Computed values

Q: What does MACE-MPA-0 (machine-learned potential) give for the neutral C(i) defect in PdNi3In6 [P3m1] (30-atom cell, chemical potentials of the pure elements)?
A: The defect formation enthalpy ΔHf is 3.05 eV.

Task: estimate the DFT-PBEsol result for the neutral Si(Se) defect (site 2 of 2) in Y4SiSe3 [I4/mmm] (32-atom cell, chemical potentials of the pure elements).
Answer: defect formation enthalpy ΔHf 1.97 eV